When Si in Fd-3m, no. 227 (under (001)[100] shear, all other stress components relaxed) is calculated with r2SCAN meta-GGA, the energy increase ΔE relative to the unsheared crystal at 21% shear strain is 204.9 meV/atom.
We ran r2SCAN meta-GGA on AlN (aluminum nitride) in P6_3mc, no. 186 (WZ, isotropic in-plane tensile strain in (10-10), out-of-plane σzz = 0) and found that its energy relative to the unstrained crystal at 12% in-plane biaxial strain is 338.8 meV/atom, its energy relative to the unstrained crystal at 14% in-plane biaxial strain is 443.0 meV/atom, its energy relative to the unstrained crystal at 16% in-plane biaxial strain is 553.6 meV/atom, its energy relative to the unstrained crystal at 18% in-plane biaxial strain is 666.9 meV/atom and its energy relative to the unstrained crystal at 20% in-plane biaxial strain is 775.6 meV/atom.
We ran r2SCAN meta-GGA on GaAs (gallium arsenide) in F-43m, no. 216 (under (001)[110] shear, all other stress components relaxed) and found that its energy increase ΔE relative to the unsheared crystal at 21% shear strain is 172.9 meV/atom, its energy increase ΔE relative to the unsheared crystal at 24.5% shear strain is 227.1 meV/atom, its energy increase ΔE relative to the unsheared crystal at 28% shear strain is 283.8 meV/atom, its energy increase ΔE relative to the unsheared crystal at 31.5% shear strain is 340.4 meV/atom and its energy increase ΔE relative to the unsheared crystal at 35% shear strain is 386.7 meV/atom.